Calculated properties

monoclinic Ga2S3 in Cc, (010) facet
functional: r²SCAN+rVV10
semilocal ionisation potential IP = E_vac − EV: 6.22 eV
semi-local DFT electron affinity (EA): 3.88 eV

HfTa in Pm-3m, (211) surface
functional: PBE
electron work function: 3.79 eV

Si: silicon with 2 O and 2 P added, and 2 Si removed, in charge state +1, structure 06bcbe
functional: r²SCAN
energy relative to the starting structure: -2.70 eV

Ir3 La2 Sn3 Y1 in Amm2
functional: PBE
E_form: -0.80 eV/atom

Ga2 Ir1 Rh1 in P4/mmm
functional: LDA
E_form: -0.56 eV/atom

Rb2RaH4 in I-42d
functional: HSE06
theoretical minimum direct band gap: 3.94 eV

Cl4 K2 Sr1 in I-42d
functional: r²SCAN
volume per atom: 27.5 Å^3/atom

BAs grown at 900 °C (anion share 0.24) with Be at a doping level of 10^18.65 cm⁻³
functional: HSE (25% exact exchange, 33% in cubic BN) defect energies in mass action
log₁₀(p/cm⁻³): 18.60
log10 dopant solubility [cm^-3]: 19.05
supersaturation Δμ: -0.191 eV